Calculated properties

| crystal | symmetry | theory | unscreened Drude plasma energy [eV] | smallest principal value of unscreened ħω_p [eV] | energy of the lowest plasmon mode [eV] | solar absorptivity of the opaque material [%] | visible light transmission (VLT) through a 10 nm film [%] | width of the hyperbolic region [eV] |
|---|---|---|---|---|---|---|---|---|
| Ca<sub>2</sub>Fe<sub>5</sub>B<sub>4</sub> | Fmmm, orthorhombic | DFT-r2SCAN | 1.89 | 1.58 | 15.30 | 52 | 30 | 0.00 |